Calculated properties

## Mo$_{3}$VSe$_{8}$ (Imm2), neutral oxygen interstitial defect (O$_{i}$), 24-site supercell
DFT (LDA) results
density of states within about 0.4 eV of the Fermi level: 0.150 states/eV per atom

## Pt$_{2}$ZnGa$_{2}$ (P$\bar{3}$m1), silver dopant on a platinum site (AgPt), x_Ag = 8.33%
DFT-HSE06 results
density of states within about 0.4 eV of the Fermi level: 0.246 states/eV per atom